| compound | space group | method | calculated widest gap in the density of states around EF [eV] | calculated E_LUMO − E_HOMO [eV] |
|---|---|---|---|---|
| ordered PbHf0.5Ti0.5O3 | Pmm2, #25 | PBE0 | 4.297 | 4.297 |